{"formula": "orthorhombic ordered AgCl0.5Br0.5", "sg": "Fmm2, #42", "case": "(010) face, 5.9 Å film", "xc": "LAK", "electron affinity χ [eV]": 3.84}